First-principles data

Ag1 Au1 Mg2 S4 (No. 65) was studied in r2SCAN meta-GGA, where its theoretical density equals 4.938 g/cc, its mean distance to the closest neighbouring atom equals 2.382 angstrom, its length of lattice vector a equals 6.689 angstrom, its lattice constant b equals 13.30 angstrom, its lattice constant c equals 3.641 angstrom and its d_avg (S site to first-shell neighbours) equals 2.517 angstrom.

Hf3Pt2NiGe3 (P3m1) was studied in HSE06 hybrid DFT, where its theoretical density equals 12.09 g/cc, its mean distance to the closest neighbouring atom equals 2.575 angstrom, its length of lattice vector a equals 4.271 angstrom, its lattice constant c equals 10.46 angstrom and its d_avg (Hf site to first-shell neighbours) equals 2.732 angstrom.